Simulation summary

Compound & Space group & System & Theory & Remark & Result \\
\hline
W$_3$NbS$_8$ & Pm & 2D sheet, 1 layer & r²SCAN+D3(BJ) & - & calculated band gap 0.0 eV \\
Au$_4$Lu & I4/m & (1 0 0) face, 9.9 Å film & WC & - & density of states within about 0.2 eV of the Fermi level 0.382 states/eV per atom \\
Cu8GaSiGe & Imm2 & - & r²SCAN & - & mean distance from Si to its 10 nearest neighbours 2.464 Å \\
ULaAs$_2$ & P4/mmm & (1 1 0) face, 5.9 Å film & PBEsol & - & work function 3.4 eV \\
CoFe$_3$Ti$_{12}$ & C2/m & - & PBEsol & - & density of states within about 0.4 eV of the Fermi level 1.098 states/eV per atom; energy of mixing from Ti3Fe and Ti3Co in the Immm structure 1.885 meV/atom \\
WPbO4 & P213 & Bi substituting for W, 1 in 4 & HSE06 & - & calculated gap between filled and empty levels 0.000 eV; net spin moment of the cell 1 μB; largest spin moment on one atom 0.254 μB \\
InGa5TeS5 & Cm & - & rev-vdW-DF2 & - & volume 24 Å³ per atom \\
VMoSi4 & Cmme & - & BEEF-vdW & - & formation energy -0.4 eV per atom \\
CrCuGeS$_4$ & C2/m & neutral Ge-on-S antisite (Ge$_\text{S}$) (next to 1 Cr, 1 Cu and 2 Ge), 28-atom cell, from the pure elements & SCAN+rVV10 & doubtful: it includes the strain energy of another functional's geometry & formation energy 2.6 eV \\
Co$_8$Mo & I4/mmm & - & BLYP & doubtful & density of states within about 0.4 eV of the Fermi level 1.316 states/eV per atom; spin polarisation near the Fermi level -49.19 %; largest spin moment on one atom 1.326 μB \\
MoIrO$_5$ & Amm2 & - & HSE06 & doubtful: the average over energy may be far from the value at the Fermi level itself, and can even change the other way & density of states within about 0.4 eV of the Fermi level 0.203 states/eV per atom \\
TiNbCo8Cu2 & Cm & Zn substituting for Cu (next to 12 Co, 3 Cu and 1 Nb), 1 in 6 & PBEsol & - & substitution energy -0.6 eV \\